Relaxed structures from a DFT study of these cases:
- an O vacancy with added F near the interface of Al2O3 on In-terminated InAs(001)
- an O vacancy near the interface of Al2O3 on In-terminated InAs(001)

They can include metastable forms and reference structures, such as a clean host or a free molecule. Learned potentials proposed many of the starting structures, and made any amorphous part.

A periodic cell (Al62As40H2In48O104), relaxed in r2SCAN:
256
Lattice="12.2171 0 0 0 12.2171 0 -0.1269 -0.2775 28.9809" pbc="T T T"
In 3.27 5.359 0.001
In 12.059 9.299 0.045
In 6.187 2.729 0.432
In 9.024 6.096 0.526
In 6.33 8.753 0.463
In 9.15 11.967 0.509
As 1.415 4.214 1.508
As 4.465 7.285 1.573
As 4.348 1.351 1.717
As 10.874 7.515 1.73
As 1.503 10.52 1.695
As 10.695 1.313 1.941
As 7.571 4.436 1.918
As 7.491 10.57 1.929
In 0.101 5.883 3.188
In 3.045 8.916 3.17
In 9.217 8.988 3.237
In 2.966 2.926 3.279
In 5.983 5.945 3.342
In 5.916 12.139 3.332
In 9.152 2.901 3.364
In 0.035 12.005 3.372
As 7.557 1.372 4.841
As 10.734 4.448 4.801
As 1.543 7.433 4.79
As 7.618 7.488 4.766
As 4.496 10.466 4.796
As 1.525 1.366 4.865
As 4.477 4.417 4.873
As 10.668 10.495 4.864
In 9.136 5.947 6.306
In 6.108 9.003 6.329
In 6.048 2.892 6.383
In 12.182 2.885 6.367
In 3.016 5.964 6.428
In -0.022 8.933 6.352
In 3.027 12.022 6.368
In 9.099 12.041 6.356
As 4.548 1.331 7.916
As 10.624 1.372 7.884
As 1.474 4.403 7.925
As 7.61 4.432 7.872
As 10.644 7.428 7.902
As 4.61 7.48 7.907
As 1.485 10.503 7.879
As 7.585 10.528 7.922
In 3.008 2.864 9.434
In 9.104 2.901 9.432
In 3.085 9.044 9.399
In 9.113 8.967 9.43
In 12.157 12.04 9.388
In 6.103 5.922 9.464
In 12.128 5.879 9.47
In 6.081 12.065 9.492
As 1.55 7.446 10.827
As 10.653 10.517 10.927
As 1.444 1.351 10.961
As 7.599 1.415 11.02
As 4.569 4.346 10.968
As 7.614 7.447 11.014
As 4.53 10.569 11.026
As 10.608 4.354 11.062
In 0.069 8.983 12.336
In 3.015 5.926 12.399
In 2.996 -0.071 12.547
In 6.05 8.974 12.526
In 9.142 12.05 12.476
In 12.133 2.783 12.584
In 6.047 2.878 12.631
In 9.147 5.96 12.61
As 10.869 7.494 13.899
As 1.483 4.415 13.974
As 4.414 7.47 13.962
As 1.451 10.543 13.977
As 7.536 10.616 13.961
As 10.694 1.176 14.198
As 4.489 1.361 14.219
As 7.506 4.494 14.189
In 9.26 9.13 15.218
In 8.81 2.547 15.375
In 3.212 3.261 15.543
In 0.072 5.96 15.535
In 2.947 9.125 15.577
In 5.8 5.965 15.67
H 8.313 7.662 15.717
In 5.916 11.848 15.736
In 12.063 11.632 15.761
O 7.227 1.3 16.017
O 4.772 10.049 16.148
O 11.061 9.853 16.303
O 4.039 4.994 16.524
O 10.955 5.12 16.746
O 6.414 7.511 16.972
O 1.415 6.708 17.064
O 3.785 7.7 17.238
O 1.222 0.075 17.264
Al 5.199 8.739 17.262
O 8.322 9.78 17.286
O 2.399 2.632 17.369
O 8.967 2.633 17.422
O 1.698 9.614 17.477
Al 3.069 6.077 17.591
Al 8 8.03 17.621
O 9.811 7.724 17.668
Al 7.279 1.348 17.788
O 11.486 1.774 17.831
O 8.212 5.326 17.772
Al 9.865 5.938 17.752
Al 10.82 9.177 17.918
O 6.005 0.086 17.954
Al 0.952 1.685 17.98
Al 1.368 8.074 18.211
Al 1.856 11.119 18.421
O 8.662 0.434 18.471
Al 8.275 3.779 18.558
O 5.796 9.611 18.625
Al 8.701 10.923 18.553
Al 9.998 1.721 18.73
O 6.765 2.809 18.725
O 10.472 10.682 18.784
O 3.46 11.297 18.898
Al 2.948 3.178 18.982
O 2.626 4.921 18.996
Al 5.14 11.208 19.008
O 12.062 8.503 19.061
O 5.525 5.149 19.422
O 7.613 7.669 19.364
O 10.054 5.823 19.488
O 2.399 7.427 19.464
O 1.609 2.188 19.636
O 9.243 3.018 19.859
Al 6.355 6.529 19.936
O 0.812 11.546 19.915
Al 5.828 3.561 20.028
O 8.098 10.175 19.991
O 4.271 2.666 20.054
Al 6.591 9.17 20.236
Al 11.222 11.511 20.156
O 10.632 0.924 20.328
O 5.265 7.858 20.426
Al 1.976 5.741 20.489
O 0.242 6.219 20.476
O 11.576 3.385 20.638
Al 11.152 5.039 20.606
Al 3.545 7.972 20.693
Al 9.068 6.575 20.818
Al 11.807 7.912 20.76
O 5.571 10.793 20.783
Al 0.904 2.819 21.125
O 10.005 8.066 21.119
O 7.445 6.047 21.253
O 3.287 0.163 21.406
Al 10.095 2.363 21.388
Al 1.526 -0.064 21.505
O 2.976 9.397 21.513
Al 8.955 9.683 21.483
O 10.609 10.487 21.463
Al 4.252 1.652 21.582
O 6.68 3.556 21.587
O 3.169 6.492 21.566
O 5.938 1.056 21.703
O 1.763 4.274 21.651
O 9.983 5.376 21.854
O 7.357 8.772 21.945
Al 4.062 10.774 21.927
O 0.83 1.422 22.196
O 8.756 1.617 22.335
O 0.51 8.184 22.289
Al 6.622 11.706 22.295
O 8.302 11.101 22.421
O 0.71 10.946 22.489
Al 7.086 2.154 22.636
Al 7.062 5.09 22.7
O 3.805 2.64 22.906
Al 4.057 6.351 23.04
Al 1.729 9.593 23.031
O 10.879 2.936 23.07
O 5.257 5.083 23.072
Al 11.294 10.733 23.093
O 5.378 10.896 23.21
O -0.071 5.482 23.292
Al 1.457 4.671 23.433
O 4.792 7.869 23.395
Al 6.528 8.14 23.382
O 2.974 10.871 23.426
Al 8.991 0.165 23.519
O 10.832 0.206 23.499
Al 10.304 4.755 23.545
O 8.384 4.215 23.554
Al 11.737 7.247 23.594
Al 12.024 1.681 23.73
O 7.193 0.533 23.835
Al 4.746 3.619 23.944
O 7.203 6.571 23.901
O 11.078 9.23 23.99
O 2.778 5.749 24.144
O 6.302 2.773 24.232
O 10.159 6.555 24.185
O 1.108 3.218 24.362
Al 4.238 11.34 24.467
O 1.364 9.5 24.81
O 6.59 9.054 24.952
O 9.047 11.268 25.015
O 4.563 0.708 25.105
Al 8.262 3.611 25.198
O 0.254 7.305 25.2
O 0.461 1.021 25.373
Al 6.479 1.218 25.363
O 9.961 4.229 25.461
Al 7.549 10.46 25.485
O 4.341 4.347 25.566
Al 11.929 9.07 25.581
Al 7.112 6.333 25.656
Al 3.576 6.065 25.819
O 4.192 10.194 25.807
O 8.163 1.991 25.922
Al 10.2 6.718 25.916
Al 1.274 2.539 25.978
O 3.34 7.895 26.024
Al 5.056 8.49 25.953
O 5.44 6.725 26.131
O 7.116 4.605 26.162
O 6.511 11.704 26.205
Al 2.359 9.37 26.259
O 11.577 10.731 26.274
O 8.512 7.015 26.451
O 10.564 8.329 26.627
Al 0.575 11.952 26.62
Al 4.123 1.309 26.703
Al 9.854 10.898 26.676
O 5.669 2.187 26.846
Al 5.558 3.962 26.767
Al 0.779 6.687 26.757
O 2.683 2.147 26.872
O 8.326 9.9 26.932
Al 10.881 4.116 26.956
O 11.422 5.831 27.024
O 1.985 10.939 27.039
O 0.211 3.313 27.125
O 2.285 5.74 27.075
Al 5.227 10.923 27.125
O 0.976 8.405 27.352
Al 8.85 1.684 27.537
O 9.716 0.168 27.573
Al 9.014 8.464 27.61
O 5.521 9.265 27.62
O 4.307 -0.036 27.862
O 10.056 2.9 27.969
H 9.261 5.11 27.977
O 0.629 0.537 28.215
O 4.982 4.234 28.399
O 10.101 9.903 28.563
O 7.699 1.312 28.813
O 8.07 7.71 28.932
In 11.914 2.23 28.976
In 2.458 11.937 28.97
